DFT results

LuCoMnO4 in R3m (-1.5% biaxial strain in the (0001) plane) was studied in DFT (PBE), where its net magnetization equals 1.0 μB/atom.
Mn2Fe2Ni in Fmm2 was studied in DFT (PBE), where its net magnetization equals 1.4 μB/atom.
Cu3TaTe4 in P-43m was studied in DFT (PBEsol), where its shear modulus (VRH average) equals 23.78 GPa, its E<sub>VRH</sub> equals 58.61 GPa, its C<sub>11</sub> equals 68.84 GPa, its C<sub>12</sub> equals 20.33 GPa and its C<sub>44</sub> equals 23.47 GPa.
Within mBJ, Zn<sub>3</sub>Te<sub>2</sub>S in Cmc2<sub>1</sub>, no. 36 is found to have a hole effective mass (harmonic mean over directions) of 0.451 m0.
InGa<sub>4</sub>N<sub>5</sub> in R3m, no. 160 was studied in DFT-LDA, where its volume equals 12 Å³/atom.
Zn<sub>3</sub>O<sub>4</sub> in Fd-3m, no. 227 (+1.2% (111) biaxial strain) was studied in DFT (PBEsol), where its volume equals 11 Å³/atom.
Within PBEsol0, WMoSe<sub>2</sub>Te<sub>2</sub> in P-6m2, no. 187 (+2.4% (0001) biaxial strain, out-of-plane dimension fixed) (remark: doubtful: it includes the strain energy of another functional's geometry) is found to have a strain-induced change in total energy of 23.16 meV per atom.
MgZn<sub>2</sub>Se<sub>3</sub> in Pmm2, no. 25 was studied in DFT (PBEsol) (remark: doubtful: it includes the strain energy of another functional's geometry), where its formation energy per atom equals -0.8 eV/atom.